[HSE06] Zn2BeSe2Te (P3m1, no. 156), +0.75% biaxial strain in the (10-10) plane: calculated smallest direct gap = 1.575 eV, hole mass (harmonic mean over directions) = 0.339 m_e, energy relative to the unstrained cell = 0.892 meV/atom, mean in-plane stress, positive in tension = 0.892 GPa